Computed values

1. bare TiN(100) surface, reaction RuCpEt(CO)2 → Ru(C5H5)Et(CO)* + CO* (RuCpEt(CO)2 = dicarbonyl(cyclopentadienyl)(ethyl)ruthenium), surface cell area 1.16 nm²: rev-vdW-DF2//r²SCAN+rVV10 (remark: r2SCAN+rVV10 missed its lab check on barriers) activation energy from the adsorbed state 1.09 eV, transition-state level, with the zero of energy at the separated reactants -0.19 eV
2. bare Cu(111), reaction Ru(PhEt)(Et-chd) → Ru(Et-chd)* + PhEt* (Ru(PhEt)(Et-chd) = (1-ethyl-1,4-cyclohexadiene)(ethylbenzene)ruthenium), 1.48 nm² cell: rev-vdW-DF2//r²SCAN+rVV10 (remark: r2SCAN+rVV10 missed its lab check on barriers; the saddle may be that of another motion) activation energy from the adsorbed state 0.90 eV, transition-state level, with the zero of energy at the separated reactants -0.03 eV
3. (2×1)-reconstructed Si(100) with each dimer capped by one NH<sub>2</sub> and one H (NH<sub>2</sub> groups all on the same side of the row), reaction Si-H* + RuO4 → Si-(RuO4·H)*, surface cell area 1.18 nm²: optB88-vdW//r²SCAN+rVV10 (remark: r2SCAN+rVV10 missed its lab check on barriers; a lower path may exist; a lower, reacted state exists; an electron probably moves on adsorption) activation energy from the adsorbed state 0.10 eV
4. uncovered cubic TaN(100) in a distorted form, reaction Hf(NMe2)4 → Hf(NMe2)3* + NMe2* (Hf(NMe2)4 = tetrakis(dimethylamido)hafnium), surface cell area 1.54 nm²: r²SCAN+rVV10 (remark: this method missed its lab check on barriers; a structure isn't fully relaxed; includes a rearrangement of the surface; the ideal slab's distortion is peculiar to this cell) activation energy from the adsorbed state 1.02 eV
5. methylated amorphous SiO2 (a model of SiOCH), with 2.8 Si-CH3 and 1.4 OH per nm², carrying the product of O-H* + Ru(dmpd)2 → O-Ru(dmpd)* + Hdmpd, reaction Ru(dmpd)* + H2 → RuH* + Hdmpd, surface cell area 1.45 nm²: optB88-vdW//r²SCAN+rVV10 (remark: not checked against measurements; a spin crossing wasn't calculated; one patch of a glass that a learned potential made; the precursor's own reaction is doubtful; the slab may have a lower form) activation energy from the adsorbed state 0.32 eV, transition-state level, with the zero of energy at the separated reactants -0.18 eV
6. a-Si<sub>3</sub>N<sub>4</sub> with 4.3 NH<sub>2</sub>/nm² and 4.3 NH/nm², reaction Ru(acac)2(CO)2 → Ru(acac)2(CO)* + CO (Ru(acac)2(CO)2 = bis(acetylacetonato)dicarbonylruthenium), surface cell area 2.33 nm²: optB88-vdW//r²SCAN+rVV10 (remark: r2SCAN+rVV10 missed its lab check on barriers; its edge-sharing tetrahedra may be unusually reactive; one patch of a glass that a learned potential made; the saddle may be that of another motion; the slab has a lower form) activation energy from the adsorbed state 1.91 eV, transition-state level, with the zero of energy at the separated reactants 0.70 eV
7. amorphous Si2N2O with 1.7 NH2, 3.4 OH and 3.4 NH per nm², reaction O-H* + Hf(MeCp)2Me(OMe) → O-Hf(MeCp)2Me* + MeOH (Hf(MeCp)2Me(OMe) = methoxo(methyl)bis(methylcyclopentadienyl)hafnium), 1.18 nm² cell: r²SCAN+rVV10 (remark: this method missed its lab check on barriers; its edge-sharing tetrahedra may be unusually reactive; one patch of a glass that a learned potential made; the slab has a lower form) activation energy from the adsorbed state 0.62 eV, transition-state level, with the zero of energy at the separated reactants -0.52 eV
8. amorphous MoO3 with 4.1 OH per nm² (a model of molybdenum's native oxide), carrying the product of Ru(dmbd)(CO)3 → Ru(dmbd)(CO)2* + CO, reaction Ru(dmbd)(CO)2* + H2 → RuH(CO)2(dmbd·H)*, 1.46 nm² cell: rev-vdW-DF2//r²SCAN+rVV10 (remark: not checked against measurements; from a constrained structure, not a true saddle; its electronic state is in doubt; one patch of a glass that a learned potential made; the precursor's own reaction is doubtful) activation energy from the adsorbed state 0.67 eV, transition-state level, with the zero of energy at the separated reactants 0.83 eV